Formula, Space group, System, Theory, Vacuum work function [eV]
CoCu3Ni, I4mm, "(1 1 0) facet, 5.3 Å slab", DFT (PBEsol), 4.8